First-principles data

Calculations on trigonal MgTiTe (space group No. 156) with r2SCAN+rVV10 yield a density ρ of 3.90 g/cm3, a decomposition energy (negative if stable) of 109 meV/atom, a cohesive energy of the solid of 3.66 eV per atom and a density of states at the Fermi energy of 0.27 per eV per atom.
Calculations on YMn2Al2C (space group P4/mmm, No. 123) (spin-unpolarized) with r²SCAN yield a density ρ of 5.26 g/cm3, a cohesive energy of the solid of 4.41 eV per atom and a density of states at the Fermi energy of 1.123 per eV per atom.
With r²SCAN, we obtain for monoclinic Li$_2$BeO$_2$ (space group No. 3) a density ρ of 2.31 g/cm3 and a cohesive energy of the solid of 4.85 eV per atom.
With r²SCAN, we obtain for monoclinic Sr$_3$GaO$_2$ (space group No. 11) a density ρ of 4.61 g/cm3, a decomposition energy (negative if stable) of 183 meV/atom, a cohesive energy of the solid of 4.29 eV per atom and a density of states at the Fermi energy of 0.28 per eV per atom.
Calculations on tetragonal YCoGaTe$_5$ (space group No. 129) with r2SCAN+rVV10 yield a density ρ of 6.97 g/cm3, a decomposition energy (negative if stable) of 277 meV/atom, a cohesive energy of the solid of 3.55 eV per atom and a density of states at the Fermi energy of 0.28 per eV per atom.
Calculations on monoclinic RuCu$_3$Si$_3$ (space group No. 12) with r²SCAN yield a density ρ of 7.00 g/cm3, a decomposition energy (negative if stable) of 101 meV/atom, a cohesive energy of the solid of 4.75 eV per atom and a density of states at the Fermi energy of 0.22 per eV per atom.
With r²SCAN, we obtain for orthorhombic Fe$_2$AlB$_2$ (space group No. 65) a density ρ of 5.88 g/cm3, a decomposition energy (negative if stable) of 5 meV/atom, a cohesive energy of the solid of 5.37 eV per atom and a density of states at the Fermi energy of 0.13 per eV per atom.
Calculations on monoclinic AgCuSb$_2$Te$_2$S$_2$ (space group No. 6) with vdW-DF3-opt2 yield a density ρ of 6.09 g/cm3 and a decomposition energy (negative if stable) of 60 meV/atom.
With r²SCAN, we obtain for monoclinic Cu$_2$RuO$_3$ (space group No. 12) a density ρ of 6.87 g/cm3, a decomposition energy (negative if stable) of 84 meV/atom, a cohesive energy of the solid of 4.54 eV per atom and a density of states at the Fermi energy of 0.18 per eV per atom.
Calculations on monoclinic Ti$_3$TaC (space group No. 12) with r²SCAN yield a density ρ of 7.39 g/cm3, a decomposition energy (negative if stable) of 100 meV/atom, a cohesive energy of the solid of 6.28 eV per atom and a density of states at the Fermi energy of 1.02 per eV per atom.
Calculations on triclinic PtIn$_2$GeS$_5$ (space group No. 2) with r2SCAN+rVV10 yield a density ρ of 5.76 g/cm3, a decomposition energy (negative if stable) of 36 meV/atom and a cohesive energy of the solid of 4.07 eV per atom.
With r²SCAN, we obtain for hexagonal Nb$_2$Fe$_3$Zn (space group No. 194) a density ρ of 8.42 g/cm3, a decomposition energy (negative if stable) of 22 meV/atom, a cohesive energy of the solid of 4.78 eV per atom and a density of states at the Fermi energy of 0.84 per eV per atom.
Calculations on monoclinic Fe$_3$O$_2$F$_5$ (space group No. 9) with r2SCAN+U yield a density ρ of 4.35 g/cm3 and a decomposition energy (negative if stable) of 25 meV/atom.
Calculations on trigonal GeSb$_4$Se$_4$ (space group No. 164) with r2SCAN+rVV10 yield a density ρ of 5.85 g/cm3, a decomposition energy (negative if stable) of 37 meV/atom, a cohesive energy of the solid of 3.07 eV per atom and a density of states at the Fermi energy of 0.01 per eV per atom.
With r²SCAN, we obtain for Sr2InAlO5 (space group Pnma) a density ρ of 5.17 g/cm3, a decomposition energy (negative if stable) of 10 meV/atom and a cohesive energy of the solid of 5.47 eV per atom.
Calculations on Th2TaOs5O2 (space group I4/mmm) with r²SCAN yield a density ρ of 15.60 g/cm3, a decomposition energy (negative if stable) of 334 meV/atom, a cohesive energy of the solid of 7.69 eV per atom and a density of states at the Fermi energy of 0.90 per eV per atom.
Calculations on tetragonal TbSb$_2$ (terbium diantimonide) (space group No. 129) with r2SCAN+rVV10 yield a density ρ of 8.15 g/cm3 and a density of states at the Fermi energy of 0.409 per eV per atom.
With r2SCAN+rVV10, we obtain for Ta3Al3Bi4 (space group P21/c) a density ρ of 9.77 g/cm3, a decomposition energy (negative if stable) of 93 meV/atom, a cohesive energy of the solid of 4.74 eV per atom and a density of states at the Fermi energy of 0.38 per eV per atom.
Calculations on trigonal Ta$_2$PtSn$_3$ (space group No. 164) with r²SCAN yield a density ρ of 10.45 g/cm3, a decomposition energy (negative if stable) of 87 meV/atom, a cohesive energy of the solid of 5.43 eV per atom and a density of states at the Fermi energy of 0.36 per eV per atom.
Calculations on HfTiReAu (space group P4/nmm) with r²SCAN yield a density ρ of 14.70 g/cm3, a decomposition energy (negative if stable) of 40 meV/atom, a cohesive energy of the solid of 5.99 eV per atom and a density of states at the Fermi energy of 0.80 per eV per atom.
With r²SCAN, we obtain for KSiB3 (space group R-3m) a density ρ of 2.56 g/cm3, a decomposition energy (negative if stable) of 14 meV/atom and a cohesive energy of the solid of 4.92 eV per atom.
With r²SCAN, we obtain for tetragonal W$_7$Ge$_3$ (space group No. 123) (no spin) a density ρ of 16.19 g/cm3, a cohesive energy of the solid of 6.66 eV per atom and a density of states at the Fermi energy of 0.309 per eV per atom.
With r²SCAN, we obtain for orthorhombic Cs$_3$PrN$_2$ (space group No. 60) (no spin) a density ρ of 5.27 g/cm3.
When GeSeS (β) is measured, the density is 3.6 g/cm³ (after shock compression). Calculations on monoclinic GeSeS (space group No. 14) with r2SCAN+rVV10 yield a density ρ of 3.75 g/cm3 and a cohesive energy of the solid of 3.62 eV per atom.
Experiment gives CuAlO(AsO4) (urusovite, P21/c) a density of 3.93 g/cm³ (calculated from X-ray cell). Calculations on CuAlO(AsO4) (space group Pnma) with r2SCAN+U yield a density ρ of 4.62 g/cm3 and a decomposition energy (negative if stable) of 38 meV/atom.
With r2SCAN+U+rVV10, we obtain for Co2B6O9ClF2(NO3) (space group P3) a density ρ of 3.03 g/cm3 and a decomposition energy (negative if stable) of 50 meV/atom.
Calculations on Cu2GeSb2S6 (space group C2) with optB86b-vdW yield a density ρ of 4.08 g/cm3 and a decomposition energy (negative if stable) of 72 meV/atom.
Calculations on orthorhombic CuIn$_2$Ge$_2$N$_5$ (space group No. 47) with r²SCAN yield a density ρ of 6.49 g/cm3, a decomposition energy (negative if stable) of 323 meV/atom, a cohesive energy of the solid of 3.83 eV per atom and a density of states at the Fermi energy of 0.16 per eV per atom.
Calculations on monoclinic Sc$_2$Te$_2$Se (space group No. 12) with r2SCAN+rVV10 yield a density ρ of 5.08 g/cm3, a decomposition energy (negative if stable) of 17 meV/atom and a cohesive energy of the solid of 4.83 eV per atom.
With r²SCAN, we obtain for orthorhombic SrCaAgF$_5$ (space group No. 63) a density ρ of 4.68 g/cm3 and a cohesive energy of the solid of 4.82 eV per atom.
With r2SCAN+rVV10, we obtain for monoclinic LaSc$_2$NbS$_6$ (space group No. 12) a density ρ of 4.10 g/cm3, a decomposition energy (negative if stable) of 104 meV/atom, a cohesive energy of the solid of 5.80 eV per atom and a density of states at the Fermi energy of 0.17 per eV per atom.
With r²SCAN, we obtain for hexagonal ScBeP (space group No. 194) a density ρ of 3.43 g/cm3, a decomposition energy (negative if stable) of 115 meV/atom, a cohesive energy of the solid of 4.75 eV per atom and a density of states at the Fermi energy of 0.20 per eV per atom.